DFT results

glassy In–O (40 at.% In and 60 at.% O), Se_In by HSE06 (remark: this method failed its lab check; a learned potential made the glass) => site-to-site standard deviation of the ε(+3/+2) transition level relative to the valence band maximum 0.32 eV, site-to-site standard deviation of the ε(+2/+1) transition level relative to the valence band maximum 0.24 eV, site-to-site standard deviation of the ε(+3/+1) transition level relative to the valence band maximum 0.22 eV
amorphous Si44Al27B21P8 oxide by r²SCAN (remark: a learned potential made the glass) => static k value 4.670
glassy Al–O (40 at.% Al and 60 at.% O), C_O, averaged over sites by r²SCAN (remark: the same calculation in HSE06 failed its lab check; a learned potential made the glass) => (-/2+) thermodynamic transition level above the valence band edge 1.97 eV
amorphous La51Hf49 oxynitride with 12% N by r²SCAN (remark: a learned potential made the glass) => static k value 22.044
amorphous B59N41 at 3.486 g/cm³ by r2SCAN+rVV10 (remark: a learned potential made the glass; the glass is under strong stress; this method failed its lab check; its conductivities tend to be low) => κ at 300 K in the Allen-Feldman model 2.51 W m-1 K-1, heat diffusivity at 300 K 1.00 mm²/s
glassy SiLaBOxNy (Si:La:B = 54:40:6, O:N = 65:35) by r2SCAN+rVV10 (remark: a learned potential made the glass) => high-frequency dielectric constant 3.76, ε_static 16.3
glassy Ge0.13Si0.2Sb0.25Se0.42 by r2SCAN+rVV10 (remark: a learned potential made the glass) => average Born dynamical charge of germanium 1.02 e, average Born dynamical charge of antimony 0.41 e, average Born dynamical charge of selenium -1.55 e, average Born dynamical charge of silicon 1.95 e
glassy SiBOxNy (Si:B = 88:12, O:N = 15:85) by r²SCAN (remark: a learned potential made the glass) => static k value 7.495
glassy Zr0.53Ta0.35Y0.12O2.115 by r2SCAN+rVV10 (remark: a learned potential made the glass) => material density 6.37 g cm⁻³
glassy Ti0.85W0.08Zr0.07O2.08 by r2SCAN+rVV10 (remark: a learned potential made the glass; this method failed its lab check; its conductivities tend to be low) => κ at 300 K in the Allen-Feldman model 1.09 W m-1 K-1, heat diffusivity at 300 K 0.425 mm²/s
glassy In0.56Sn0.26Si0.18O1.72 by r2SCAN+rVV10 (remark: a learned potential made the glass) => vibrational specific heat (harmonic, T = 500 K) 0.467 J/(g K), vibrational specific heat (harmonic, T = 600 K) 0.484 J/(g K)
amorphous 83.7SiO2·10.5Y2O3·5.8Al2O3 by r2SCAN+rVV10 (remark: a learned potential made the glass) => vibrational specific heat (harmonic, T = 100 K) 0.244 J/(g K), vibrational specific heat (harmonic, T = 150 K) 0.376 J/(g K), vibrational specific heat (harmonic, T = 200 K) 0.486 J/(g K), vibrational specific heat (harmonic, T = 250 K) 0.576 J/(g K), vibrational specific heat (harmonic, T = 300 K) 0.651 J/(g K), vibrational specific heat (harmonic, T = 400 K) 0.762 J/(g K)
glassy AlHfOxNy (Al:Hf = 75:25, O:N = 88:12) by r2SCAN+rVV10 (remark: a learned potential made the glass) => high-frequency dielectric constant 3.51, ε_static 11.4
glassy Sn0.63Ge0.27Zn0.1O1.9 by r2SCAN+rVV10 (remark: a learned potential made the glass; this method failed its lab check; its conductivities tend to be low) => thermal conductivity at 100 K from Allen-Feldman theory 0.419 W m-1 K-1, thermal conductivity at 150 K from Allen-Feldman theory 0.552 W m-1 K-1, thermal conductivity at 200 K from Allen-Feldman theory 0.642 W m-1 K-1, thermal conductivity at 250 K from Allen-Feldman theory 0.705 W m-1 K-1, thermal conductivity at 400 K from Allen-Feldman theory 0.803 W m-1 K-1, thermal conductivity at 500 K from Allen-Feldman theory 0.834 W m-1 K-1
glassy Zn0.67Ga0.26In0.07O1.16 by r2SCAN+rVV10 (remark: a learned potential made the glass) => vibrational specific heat (harmonic, T = 100 K) 0.226 J/(g K), vibrational specific heat (harmonic, T = 150 K) 0.320 J/(g K), vibrational specific heat (harmonic, T = 200 K) 0.391 J/(g K), vibrational specific heat (harmonic, T = 250 K) 0.443 J/(g K), vibrational specific heat (harmonic, T = 300 K) 0.480 J/(g K), vibrational specific heat (harmonic, T = 400 K) 0.527 J/(g K)
glassy As0.24S0.76 by r2SCAN+rVV10 (remark: a learned potential made the glass; this method failed its lab check; its conductivities tend to be low) => thermal conductivity at 600 K from Allen-Feldman theory 0.171 W m-1 K-1